LAK on r²SCAN geometries run on a-InGaZnO₄ (cooling rate 3 K/ps), O atom (bonded to 3 In and 1 Ga; 2.60 Å from the defect) at an O vacancy holding one H (charge +1; as H on metal; the missing O was bonded to 2 In, 1 Ga and 1 Zn; nearest metals In at 2.1 Å, Zn at 2.2 Å, Ga at 2.2 Å, In at 2.8 Å and Ga at 3.3 Å) (remark: such values missed their lab check; a learned potential made the glass; includes a lasting rearrangement of the glass; the sign means little, as η is near 1) finished: quadrupole coupling C_Q of ¹⁷O = 3.16 MHz